Q: What does r2SCAN on r2SCAN+rVV10 geometries give for a free-standing Hf0.5Zr0.5O2 slab (parent phase: polar orthorhombic Pca21, orientation: (111), cation layers: 5) (polar axis c, Hf and Zr in alternate planes, with 1 × (O replaced by N on the positive face and H⁺ added on the negative face) per 45 Å² cell) (remark: not checked against measurements)?
A: The energy change from the bare film (per pair of charges put on the faces, taking up NH3 and giving off H2O, negative if favorable) is 0.638 eV.